Calculations on AlTiGeN (space group P-6m2) (at 1.5 GPa) with DFT-LDA (remark: doubtful) yield a DOS near EF (about ±0.2 eV) of 0.297 states/eV per atom.

With DFT (PBE), we obtain for C2 Ta1 Ti1 (space group R-3m, #166) (-1% uniaxial strain along [0001]) a DOS near EF (about ±0.2 eV) of 0.292 states/eV per atom and an average Fermi velocity of 6.760 10⁵ m/s.

With DFT-LDA, we obtain for PdAsSe (space group Immm) a DOS near EF (about ±0.2 eV) of 0.556 states/eV per atom.

Calculations on Al1 In2 P3 (space group P-3m1, #164) with DFT (PBEsol) yield a DOS near EF (about ±0.2 eV) of 0.474 states/eV per atom.

With DFT (PBEsol), we obtain for cubic perovskite BaMoO3 (space group Pm-3m, #221) a DOS near EF (about ±0.2 eV) of 0.367 states/eV per atom, a G_Hill of 97.43 GPa, a VRH-averaged elastic modulus E of 251.5 GPa, an elastic modulus C11 of 344.7 GPa, an elastic modulus C12 of 128.1 GPa and an elastic modulus C44 of 90.79 GPa. In the lab, BaMoO3 (Pm-3m) shows a shear modulus of 94 GPa (cubic perovskite).

With PBE+D3(BJ), we obtain for a sheet of In2GaSe4 (+1.5% biaxial strain in its plane) a DOS near EF (about ±0.2 eV) of 0.411 states/eV per atom.

With DFT (PBE), we obtain for Ba2 Bi4 Mn1 Ru1 (space group I-4m2, #119) (+1.5% biaxial strain in the (001) plane) (remark: doubtful) a DOS near EF (about ±0.2 eV) of 1.097 states/eV per atom, an E_strained − E_unstrained of 2.365 meV per atom and an avg. in-plane stress (+ = tension) of 0.912 GPa.

With DFT (PBE), we obtain for Cd1 Sb4 Sn1 Tl2 (space group Cm, #8) (remark: doubtful) a DOS near EF (about ±0.2 eV) of 0.087 states/eV per atom.

With rev-vdW-DF2, we obtain for NbReSe2Te2 (space group P2/m) a DOS near EF (about ±0.2 eV) of 0.433 states/eV per atom.

Calculations on simple cubic Sn (at 8 GPa) with DFT (PBEsol) yield a DOS near EF (about ±0.2 eV) of 0.495 states/eV per atom and an average Fermi velocity of 13.97 10⁵ m/s.

Calculations on WMoC (space group R3m) with optB88-vdW yield a DOS near EF (about ±0.2 eV) of 0.520 states/eV per atom and an average Fermi velocity of 5.545 10⁵ m/s.

Calculations on Hf1 Mo1 N2 (space group P-6m2, #187) with DFT (PBE) yield a DOS near EF (about ±0.2 eV) of 0.609 states/eV per atom and an average Fermi velocity of 2.812 10⁵ m/s.

With PW91+SOC, we obtain for Sn2PbSi (space group P3m1) a DOS near EF (about ±0.2 eV) of 0.243 states/eV per atom and an average Fermi velocity of 4.274 10⁵ m/s.

Calculations on Al1 In1 O3 (space group R3m, #160) with RPBE (remark: doubtful) yield a DOS near EF (about ±0.2 eV) of 0.128 states/eV per atom.

With MS2, we obtain for Co1 Hf1 Si1 (space group F-43m, #216) a DOS near EF (about ±0.2 eV) of 0.706 states/eV per atom, an average Fermi velocity of 2.599 10⁵ m/s, a degree of spin polarisation around EF of -89.56 % and a maximum local spin moment of 0.863 μ_B.

Calculations on N1 Zr1 (space group P63/mmc, #194) (-3% uniaxial strain along [1-100], other dimensions held) with DFT (PBE) yield a DOS near EF (about ±0.2 eV) of 0.279 states/eV per atom, an E_strained − E_unstrained of 17.33 meV per atom and a tension-positive uniaxial stress of -15.27 GPa.

Calculations on Ni1 Se1 (space group P42/mmc, #131) with DFT-LDA yield a DOS near EF (about ±0.2 eV) of 0.528 states/eV per atom and an average Fermi velocity of 2.239 10⁵ m/s.

With DFT (PBE), we obtain for alpha-TiO (-3% biaxial strain in the (001) plane, other dimensions held) (remark: doubtful: the average over energy may be far from the value at the Fermi level itself, and can even change the other way) a DOS near EF (about ±0.2 eV) of 0.348 states/eV per atom.

With DFT (PBEsol), we obtain for CaAgGe (space group P-62m) (+1% biaxial strain in the (0001) plane) a DOS near EF (about ±0.2 eV) of 0.543 states/eV per atom, an E_strained − E_unstrained of 1.276 meV per atom and an avg. in-plane stress (+ = tension) of 1.033 GPa.

Calculations on Bi1 O3 Ru1 (space group R3c, #161) (+0.8% biaxial strain in the (0001) plane) with DFT-LDA yield a DOS near EF (about ±0.2 eV) of 0.625 states/eV per atom, an E_strained − E_unstrained of 1.980 meV per atom and an avg. in-plane stress (+ = tension) of 3.259 GPa.

With DFT (PBEsol), we obtain for Ba2 Ir1 Mg1 O6 (space group Fm-3m, #225) (remark: doubtful) a DOS near EF (about ±0.2 eV) of 0.455 states/eV per atom and a degree of spin polarisation around EF of 18.44 %.

With DFT (PBE), we obtain for Ag4VO4 (space group I-4) (remark: doubtful) a DOS near EF (about ±0.2 eV) of 0.208 states/eV per atom.

Calculations on SiNiGe (space group P63/mmc) with DFT (PBE) yield a DOS near EF (about ±0.2 eV) of 0.780 states/eV per atom.

With MS2, we obtain for Au1 In2 (space group Fm-3m, #225) a DOS near EF (about ±0.2 eV) of 0.323 states/eV per atom and an average Fermi velocity of 12.03 10⁵ m/s.

With DFT (PBE), we obtain for NbTaCSi (space group R3m) a DOS near EF (about ±0.2 eV) of 0.671 states/eV per atom and an average Fermi velocity of 4.984 10⁵ m/s.

With DFT (PBE), we obtain for IrPtSi2 (space group P21/m) (-0.75% biaxial strain in the (001) plane) a DOS near EF (about ±0.2 eV) of 0.134 states/eV per atom, an E_strained − E_unstrained of 1.927 meV per atom and an avg. in-plane stress (+ = tension) of -2.750 GPa.

With rev-vdW-DF2, we obtain for rock salt TiN a DOS near EF (about ±0.2 eV) of 0.418 states/eV per atom and an average Fermi velocity of 7.091 10⁵ m/s.

Calculations on 1T-TiSe2 (space group P-3m1, #164) with rev-vdW-DF2 yield a DOS near EF (about ±0.2 eV) of 0.310 states/eV per atom and an average Fermi velocity of 3.856 10⁵ m/s.

With DFT (PBEsol), we obtain for Co1 Gd1 Ni4 (space group Cmmm, #65) (+1% uniaxial strain along [100]) a DOS near EF (about ±0.2 eV) of 1.207 states/eV per atom, a degree of spin polarisation around EF of -53.91 %, a maximum local spin moment of 6.718 μ_B, an E_strained − E_unstrained of 0.742 meV per atom and a tension-positive uniaxial stress of 1.769 GPa.

With DFT (PBEsol), we obtain for Ba1 Cs2 S4 Zr1 (space group P-3m1, #164) a DOS near EF (about ±0.2 eV) of 0.958 states/eV per atom.

Calculations on YMn2Sb2 (space group P-3m1) with r2SCAN meta-GGA yield a DOS near EF (about ±0.2 eV) of 0.495 states/eV per atom and a maximum local spin moment of 3.893 μ_B.

With LDA (VWN), we obtain for La1 Si2 Zn3 (space group P6/mmm, #191) a DOS near EF (about ±0.2 eV) of 0.454 states/eV per atom.